formula, symmetry, theory, theoretical band gap [eV]
YAsO4, No. 125, DFT-HSE06, 5.5